Computed values

trigonal CrO6Se2 (P-3, No. 147)
functional: r²SCAN
maximum local magnetic moment: 1.70 μB
magnetisation μ0M: 0.00 T
energy advantage of parallel spin alignment over the best alternative arrangement: -1 meV per magnetic atom

orthorhombic B4RhU (Cmmm, No. 65)
functional: r²SCAN
remark: the magnetic order is undecided
net magnetization: 0.37 μ_B/atom

Rb2MgCrF6 (Pmc21)
functional: r2SCAN+U
density: 4.20 g/cm3
energy above the convex hull of competing phases: 27 meV atom⁻¹

Mn2GeSiTe6 (P31m)
functional: r²SCAN
V/N: 30.0 Å³/atom